* clean (100)-oriented MgO surface, surface Mg atom (bonded to 5 O, and to N of the adsorbate; 0.1 Å above the adsorbate-free surface's top heavy atom) beside intact adsorbed NH3, coverage 0.71 per nm²: r2SCAN on r2SCAN+rVV10 geometries Bader effective charge of magnesium in the ground state 1.68 e, final-state Bader charge of Mg, including the core-hole charge 2.28 e